DFT results

* Sr₂MgB₂Se₆ (space group C2/m, No. 12): SevenNet-l3i5 (machine-learned potential) shear modulus (Hill average) 11.05 GPa, Young's modulus (Hill average) 29.58 GPa, Poisson's ratio (Hill average) 0.339, longitudinal speed of sound in a polycrystal 3.313 km/s, transverse speed of sound in a polycrystal 1.636 km/s, elastic Debye temperature 186.0 K